| Compound | Case | Functional | Remark | Result |
|---|---|---|---|---|
| F-43m SiGe with [B_Ge] = 1.5×10²¹ cm⁻³ (6.25% of Ge sites) | ordered-alloy model without spin-orbit coupling, periodic arrangement of neutral dopant atoms, undoped bulk r2SCAN cell dimensions | LAK on r2SCAN geometries | not checked against measurements | p/NA 1 |
| 2H-MoSe2 (P63/mmc) with V on 12.5% of the Mo sites (2.0×10²¹ cm⁻³) | bulk layered crystal, periodic array of neutral dopants, at the undoped r2SCAN+rVV10 lattice, no spin-orbit coupling | TASK on r2SCAN+rVV10 geometries | not checked against measurements; one dopant per cell can't show mixed charge states | p/NA 1 |
| B-substituted 4H-SiC (P63mc, 2.08% of C atoms replaced, dopant density 1.0×10²¹ cm⁻³) | neutral dopant in a periodic supercell, quasi-cubic site with 4 Si neighbors, undoped r2SCAN lattice parameters, 3m site symmetry, without SOC | r2SCAN meta-GGA | not checked against measurements; another form is close in energy, and other methods may prefer it; one dopant per cell can't show mixed charge states | p/NA 1 |
| 2H-MoS2 (P63/mmc) with P on 2.08% of the S sites (7.7×10²⁰ cm⁻³) | bulk layered crystal, periodic array of neutral dopants, at the undoped r2SCAN+rVV10 lattice, no spin-orbit coupling | TASK on r2SCAN+rVV10 geometries | not checked against measurements | p/NA 1 |
| Ga-site-doped GaN (P63mc, [Mg]/([Mg]+[Ga]) = 6.25%, N_Mg = 2.7×10²¹ cm⁻³) | neutral dopants in a periodic supercell, undoped r2SCAN lattice parameters, without SOC | r2SCAN meta-GGA | not checked against measurements | p/NA 1 |
| Si (Fd-3m) doped with 1.85 at.% substitutional B (9.2×10²⁰ cm⁻³) | neutral dopants in a periodic supercell, undoped r2SCAN lattice parameters, without SOC | LAK on r2SCAN geometries | not checked against measurements | p/NA 1 |
| 2H-MoS₂:As (P63/mmc, [As] = 3.7×10²⁰ cm⁻³, 1% of S sites) | layered bulk, neutral dopants in a periodic supercell, undoped r2SCAN+rVV10 lattice parameters, without SOC | r2SCAN on r2SCAN+rVV10 geometries | not checked against measurements | p/NA 1 |
| 2H-MoS₂:As (P63/mmc, [As] = 7.7×10²⁰ cm⁻³, 2.08% of S sites) | layered bulk, neutral dopants in a periodic supercell, undoped r2SCAN+rVV10 lattice parameters, without SOC | HSE06 on r2SCAN+rVV10 geometries | not checked against measurements | p/NA 1; calculated band gap of the pristine host 1.489 eV |
| Ga-doped SiGe (F-43m, 8.7×10²⁰ cm⁻³, 3.7% of Ge sites substituted) | ordered-alloy model without spin-orbit coupling, periodic arrangement of neutral dopant atoms, undoped bulk r2SCAN cell dimensions | TASK on r2SCAN geometries | not checked against measurements | p/NA 1 |
| 2H-WSe₂:Nb (P63/mmc, [Nb] = 5.0×10²⁰ cm⁻³, 3.12% of W sites) | layered bulk, neutral dopants in a periodic supercell, undoped r2SCAN+rVV10 lattice parameters, without SOC | LAK on r2SCAN+rVV10 geometries | not checked against measurements | p/NA 1 |
| Si₃Ge (P-4m2) containing 1.5×10²¹ B atoms/cm³ in place of 12.5% of the Ge atoms | ordered-alloy model without spin-orbit coupling, periodic arrangement of neutral dopant atoms, undoped bulk r2SCAN cell dimensions | HSE06 on r2SCAN geometries | not checked against measurements | p/NA 1; calculated band gap of the pristine host 0.905 eV |
| Be-doped InAs (F-43m, 5.6×10²⁰ cm⁻³, 3.12% of In sites substituted) | ordered neutral dopants, r2SCAN+rVV10 lattice parameters of the pristine host, spin-orbit coupling neglected | TASK on r2SCAN geometries | not checked against measurements | p/NA 1 |
| Si-doped GaAs (F-43m, 8.1×10²⁰ cm⁻³, 3.7% of As sites substituted) | neutral dopants in a periodic supercell, undoped r2SCAN lattice parameters, without SOC | r2SCAN meta-GGA | not checked against measurements | p/NA 1 |
| F-43m InAs with [Ge_As] = 1.1×10²¹ cm⁻³ (6.25% of As sites) | ordered neutral dopants, r2SCAN+rVV10 lattice parameters of the pristine host, spin-orbit coupling neglected | HSE06 on r2SCAN geometries | not checked against measurements | p/NA 1; calculated band gap of the pristine host 0.382 eV |
| Si₃Ge (space group P-4m2) in which Ga replaces 3.12% of the Ge atoms (3.8×10²⁰ cm⁻³) | ordered-alloy model without spin-orbit coupling, periodic arrangement of neutral dopant atoms, undoped bulk r2SCAN cell dimensions | LAK on r2SCAN geometries | not checked against measurements | p/NA 1 |
| Cd-doped InP (F-43m, 7.3×10²⁰ cm⁻³, 3.7% of In sites substituted) | ordered neutral dopants, r2SCAN+rVV10 lattice parameters of the pristine host, spin-orbit coupling neglected | r2SCAN meta-GGA | not checked against measurements | p/NA 1 |
| 2H-MoSe₂:As (P63/mmc, [As] = 3.2×10²⁰ cm⁻³, 1% of Se sites) | layered bulk, neutral dopants in a periodic supercell, undoped r2SCAN+rVV10 lattice parameters, without SOC | r2SCAN on r2SCAN+rVV10 geometries | not checked against measurements | p/NA 1 |
| 2H-phase WSe₂ (P63/mmc) with 12.5% substitution of Nb for W (dopant density 2.0×10²¹ cm⁻³) | layered bulk, neutral dopants in a periodic supercell, undoped r2SCAN+rVV10 lattice parameters, without SOC | LAK on r2SCAN+rVV10 geometries | not checked against measurements | p/NA 1 |
| B-doped SiGe (F-43m, 7.3×10²⁰ cm⁻³, 3.12% of Si sites substituted) | ordered-alloy model without spin-orbit coupling, periodic arrangement of neutral dopant atoms, undoped bulk r2SCAN cell dimensions | HSE06 on r2SCAN geometries | not checked against measurements | p/NA 1; calculated band gap of the pristine host 1.091 eV |
| Be-doped InAs (F-43m, 6.6×10²⁰ cm⁻³, 3.7% of In sites substituted) | ordered neutral dopants, r2SCAN+rVV10 lattice parameters of the pristine host, spin-orbit coupling neglected | LAK on r2SCAN geometries | not checked against measurements | p/NA 1 |
| 4H-SiC (P63mc) with B on 6.25% of the Si sites (3.0×10²¹ cm⁻³) | periodic array of neutral dopants, site beside 4 C (hexagonal), at the undoped r2SCAN lattice, site symmetry 3m, no spin-orbit coupling | LAK on r2SCAN geometries | not checked against measurements; another form is close in energy, and other methods may prefer it | p/NA 1 |
| F-43m InAs with [Be_In] = 1.1×10²¹ cm⁻³ (6.25% of In sites) | ordered neutral dopants, r2SCAN+rVV10 lattice parameters of the pristine host, spin-orbit coupling neglected | LAK on r2SCAN geometries | not checked against measurements | p/NA 1 |
| Si-doped InAs (F-43m, 5.6×10²⁰ cm⁻³, 3.12% of As sites substituted) | ordered neutral dopants, r2SCAN+rVV10 lattice parameters of the pristine host, spin-orbit coupling neglected | r2SCAN meta-GGA | not checked against measurements | p/NA 1 |
| Ga-site-doped GaN (P63mc, [Be]/([Be]+[Ga]) = 6.25%, N_Be = 2.7×10²¹ cm⁻³) | neutral dopants in a periodic supercell, undoped r2SCAN lattice parameters, without SOC | LAK on r2SCAN geometries | not checked against measurements | p/NA 1 |